Calculated properties

- gas-phase reaction N2H4 → NHNH + H2: PBE0-D3(BJ) (remark: not checked against measurements) 298 K enthalpy of reaction 127.4 kJ mol⁻¹, molar reaction entropy at 298 K, 1 bar 112 J/(mol K)
- ordered Hf0.5Zr0.5O2 (#7), hafnium vacancy defect (VHf), defect with net charge -4 in the polar orthorhombic polymorph, (001) planes occupied alternately by hafnium and zirconium: r2SCAN meta-GGA mean Bader charge on 2 Zr atoms at 3.4 Å from the defect centre 2.65 e, mean Bader charge on 2 Hf atoms at 3.5 Å from the defect centre 2.64 e, Bader effective charge of an individual O atom at a distance of 3.6 Å from the defect center -1.33 e, Bader effective charge of an individual Zr atom at a distance of 3.6 Å from the defect center 2.63 e
- SiH4 on Mo(110) bearing a (2×1) half layer of O at threefold sites, molecular adsorption, coverage 0.89 nm⁻²: vdW-DF2 (remark: not checked against measurements; at best metastable, as a reacted form is lower in r2SCAN+rVV10) adsorption energy E_ads (negative = exothermic) -0.25 eV
- reaction Ni(tmeda)Cl2* → Ni(CH3N(CH3)CH2CHN(CH3)CH3)Cl2* + H* on Al/Ni-terminated NiAl(110), tmeda: tetramethylethylenediamine: harmonic transition-state theory on rev-vdW-DF2 (remark: this method missed its lab check on barriers) log10(kf/s⁻¹) at 200 °C -7.6, log10(kf/s⁻¹) at 300 °C -3.9, log10(kf/s⁻¹) at 400 °C -1.3, common logarithm of the rate constant of the back reaction in s⁻¹ per site, at 300 °C and unit coverages -9.1, log10 γ at 300 °C, γ = reaction probability per gas-surface collision -6.8
- on Ir(111), the step Ir(cyclo-CCHCHCHCH)(CO)2(a) → Ir(CO)2(a) + cyclo-CCHCHCHCH(a): r2SCAN+rVV10//rev-vdW-DF2 (remark: the same calculation in rev-vdW-DF2 missed its lab check) Ea from the adsorbed reactant 0.91 eV
- Cl-covered Ge(110), neutral C atom on Ge's site, 1.36 nm² cell: rev-vdW-DF2//r2SCAN+rVV10 (remark: r2SCAN+rVV10 missed its lab check; includes the strain of a crowded layer) energy change on moving the atom from the sixth layer to the top layer -0.54 eV, total-energy difference E_2nd layer − E_6th layer -0.60 eV, ΔE_seg from layer 6 to layer 3, negative when the atom prefers layer 3 -0.21 eV, E_seg(6→4), negative = favourable -0.10 eV
- gas-phase dissociation Si(vinyl)F2⁺ → Si(vinyl)F⁺ + F: ωB97M-V//ωB97X-D3(BJ) (remark: not checked against measurements) reaction energy for dissociation at 0 K 6.30 eV
- SiI3CH3/TaSi2(10-12) (Si-terminated): optB88-vdW//rev-vdW-DF2 (remark: the same calculation in rev-vdW-DF2 missed its lab check) E_ads (negative if bound) -0.74 eV, formation energy referenced to gas-phase CH4, SiH4, HI and H2 -2.74 eV